DFT results

We ran r2SCAN on r2SCAN+rVV10 geometries on a surface O atom (bonded to 3 Hf, and to O of the adsorbate; 3.1 Å below the adsorbate-free surface's top heavy atom) beside adsorbed atomic O on fluorinated monoclinic HfO2(-111), with 18.3 F per nm² (coverage 0.76 per nm²) (remark: the surface is metastable, as it has a lower form; a bond of the surface opens; less sure, as electrons probably drifted into a level that the hole pulls down) and found that its Q_Bader of O (final state, incl. core-hole charge) is -0.45 e. We ran r2SCAN on r2SCAN+rVV10 geometries on an O atom (in CHO2; bonded to C, and to Ga of the surface; one of 2 alike) of reacted HCOOH (split into CHO2 (on Ga) and H (on N)) on pristine GaN (10-10) facet (1.01 nm⁻² coverage) (remark: other products may be lower) and found that its Bader atomic charge q(O) in the electronic ground state is -1.23 e, its Q_Bader of O (final state, incl. core-hole charge) is -0.71 e, its Bader electrons gained by the adsorbate upon core-hole creation (overestimates the charge transfer) is 0.24 and its full span of initial-state O 1s XPS shifts within the set of like atoms (highest − lowest) is 0.06 eV.